Calculated properties

atomic H on CH-precovered Ru(0001) (13.8 CH/nm²), A = 1.02 nm² by rev-vdW-DF2 => net adsorbate charge (Bader partitioning of the electron density) -0.18 e, ΔWF on adsorption -0.08 eV, highest harmonic vibrational frequency of the adsorbate 1200 cm-1